Calculated properties

Task: estimate the PBE result for Ta2VC3 (space group C2/c, monoclinic).
Answer: mean density of states in a window of roughly ±0.4 eV centred on E_F 0.434 states/eV per atom